Calculated properties

InYSe2 (space group Cccm) by DFT (PBEsol) → formation energy from the elements -1.1 eV atom⁻¹
GeSnO3 (space group Pm-3m) by MACE-MPA-0 (machine-learned potential) → formation energy from the elements -1.1 eV atom⁻¹
Cs4TiO4 (cesium orthotitanate) (space group C2/m) by N12 (remark: doubtful: it includes the strain energy of another functional's geometry) → formation energy from the elements -1.5 eV atom⁻¹
BaAl2TiO6 (space group P4/mmm) by SevenNet-0 (machine-learned potential) (remark: without LO-TO splitting) → maximum zone-center phonon frequency (no LO-TO splitting) 937 1/cm
Sn3SeTe2 (space group P-3m1), P3m1 order with 17% unlike pairs by PET-OMat-S (machine-learned potential) → V/N 31 Å³ per atom
AgF2 (silver difluoride) (space group Cmce) by r²SCAN+D3(BJ) → largest Ag–ligand distance in the first coordination shell 2.082 Å
Au2Ag2SnBi (space group Cmcm) by r2SCAN meta-GGA → mass density 12.20 g/cc, avg. NN distance r_NN 2.833 Å, cell length a 5.900 Å, length of lattice vector b 14.54 Å, lattice parameter c 5.948 Å, Ag-site bond length averaged over the 12 nearest neighbours 3.023 Å
ordered Zn0.2Cd0.8Se0.4Te0.6 (space group Cm) by PET-MAD-S 1.6 (machine-learned potential) → compression modulus 42 GPa
corundum-type Mg4Ta2O9, P-3c1 order with 50% unlike pairs by SCAN → calculated minimum direct band gap 4.746 eV
YScTe4 (space group C2/c) by DFT (PBEsol) → formation energy from the elements -1.1 eV atom⁻¹
Hf4Ni4TlInSb2 (space group I-4) by DFT (PBEsol) → formation energy from the elements -0.6 eV atom⁻¹
BaYCo2O5 (space group P4/mmm), spins alternating (001) planes by PBEsol+SOC (remark: doubtful: it includes the strain energy of another functional's geometry) → energy relative to the ferromagnetically initialized state -42.13 meV per Co atom
CrTe2 (chromium ditelluride) (space group Pnnm) by r2SCAN meta-GGA (remark: not the ground state) → V/N 26 Å³ per atom
Pb2SnZnTe4 (space group C2/m) by DFT (PBEsol) → cell length a 14.72 Å, length of lattice vector b 4.364 Å, lattice parameter c 7.553 Å, mass density 7.696 g/cc, avg. NN distance r_NN 3.003 Å, cell angle beta (conventional cell) 99.56 deg
HfO2 (space group Pbcn), +0.75% uniaxial strain along [001] by DFT (PBEsol) (remark: doubtful: two programs disagree under PBEsol) → hole effective mass (harmonic mean over directions) 2.635 mₑ
TaRuCoGa (space group F-43m), -1% biaxial strain in the (111) plane by r2SCAN meta-GGA → mean in-plane stress (negative in compression) -4.425 GPa
Mo3Co4Ni5 (space group P4/mmm), -2.25% uniaxial strain along [110] by DFT (PBEsol) → density of states N(E) averaged over approximately E_F ± 0.4 eV 1.256 states/eV per atom, E_strained − E_unstrained 5.800 meV per atom, tension-positive uniaxial stress -7.782 GPa
Ti6Cd2P (space group P-62m) by PET-OMat-S (machine-learned potential) → compression modulus 101 GPa
TiNb2AlC3 (space group R3m) by DFT-LDA → density of states N(E) averaged over approximately E_F ± 0.2 eV 0.616 states/eV per atom
Hf3C2 (space group P-3m1) by optB88-vdW (remark: doubtful: it includes the strain energy of another functional's geometry) → formation energy from the elements -0.9 eV atom⁻¹
Ga3Al5N7P (space group P3m1) by OFR2 → calculated energy band gap 0.0 eV
EuLi4P3 (space group P4/mmm) by DFT (PBEsol) → calculated energy band gap 0.0 eV
Ti4Al2Sn5Ge (space group Cm) by LAK → density of states N(E) averaged over approximately E_F ± 0.4 eV 0.413 states/eV per atom
ordered Ga0.625Al0.375Se0.875S0.125 (space group P3m1), at 2 GPa by mTASK → hole effective mass (harmonic mean over directions) 1.046 mₑ
SnTeS4 (space group P2/m) by r²SCAN+D3(BJ) (remark: doubtful) → hole effective mass (harmonic mean over directions) 0.578 mₑ
ordered Ti4Si0.5Ge0.5C2S (space group Imm2), at 8 GPa by DFT (PBEsol) → V/N 12 Å³ per atom
ZrAu4 (space group I4/m) by MS-B86bl → density of states N(E) averaged over approximately E_F ± 0.2 eV 0.358 states/eV per atom
Hf2Pt2Co2ZnGa (space group P-4m2), +0.75% uniaxial strain along [110] by r2SCAN meta-GGA → magnetic moment 0.4 μ_B/atom
V4CuNi3 (space group Fmm2), -0.75% biaxial strain in the (001) plane by r2SCAN meta-GGA → largest Cu–ligand distance in the first coordination shell 2.669 Å, relative change in the (001) interplanar spacing 0.647 %
TaRu4Au (space group F-43m) by TM → V/N 15 Å³ per atom
Li4CrFe3O8 (space group P2/m), -2.4% biaxial strain in the (001) plane by DFT (PBEsol) (remark: doubtful) → V/N 8 Å³ per atom
C5FeO5 (space group C2/c), at 0.5 GPa by LAK (remark: doubtful) → hole effective mass (harmonic mean over directions) 6.226 mₑ